| Crystal | Space group | Case | Method | Remark | Result |
|---|---|---|---|---|---|
| anatase TiO₂ | #141 | Au incorporated on the Ti sublattice | r2SCAN with HSE06 band edges | a charge may not be stable; such peaks were too low in GaN | emission peak if radiative (hole capture at charge 0) 1.24 eV |
| monoclinic HfO2 | P21/c | Se on O's site, on the 4e site with 3 Hf + 1 O neighbours at a mean 2.19 Å | r2SCAN with HSE06 band edges | such peaks were too low in GaN | emission peak if radiative (electron capture at charge +2) 1.04 eV |